First-principles data

RPBE//rev-vdW-DF2 gives the reaction Al(CH3CH(CH2)CH3)Cl* → AlCl* + CH3CH(CH2)CH3* on Al-terminated Ni2Al3(10-11) (remark: this method puts whole depositions too far uphill) a reaction energy (each species adsorbed separately) of -0.56 eV. rev-vdW-DF2 gives CH3CH(CH3)NH2* → CH3CH(CH3)NH* + H* on θ-CuAl2(101) (Al/Cu-terminated) (remark: not checked against measurements) a reaction energy (each species adsorbed separately) of -0.26 eV. RPBE//rev-vdW-DF2 gives N2O(ads) → NO(ads) + N(ads) on acetylacetonate-covered Ru(0001) (2.5 ligands/nm²) (1.59 nm² cell, acac: acetylacetonate) (remark: not checked against measurements) a reaction energy (each species adsorbed separately) of -1.96 eV. RPBE//rev-vdW-DF2 gives the reaction Zr(CH3CH(CH2)CH3)F3* + H* → ZrF3* + CH3CH(CH3)CH3* on Al-terminated D023-ZrAl3(110) (remark: this method puts whole depositions too far uphill) a reaction energy (each species adsorbed separately) of -0.19 eV.